1. ZrNbC₂ (R-3m), S as a dilute alloying solute: r2SCAN meta-GGA heat of solution of S on C's site -0.34 eV, heat of solution of S on C's site at saturation 1.85 eV, change of volume by one atom of S on C's site 10.5 Å³
2. ScC (Pnma), dilute S solute: DFT (PBEsol) heat of solution of S on C's site -1.57 eV, heat of solution of S on C's site at saturation 2.36 eV, change of volume by one atom of S on C's site 7.8 Å³
3. Hf₅Al₂C₃ (R-3m), S as a dilute alloying solute: r2SCAN meta-GGA heat of solution of S on C's site -2.16 eV, heat of solution of S on C's site at saturation 1.22 eV, change of volume by one atom of S on C's site 6.9 Å³
4. Hf2TiC3 (P-3m1), dilute S solute: r2SCAN meta-GGA heat of solution of S on C's site -2.06 eV, heat of solution of S on C's site at saturation 0.67 eV, change of volume by one atom of S on C's site 9.6 Å³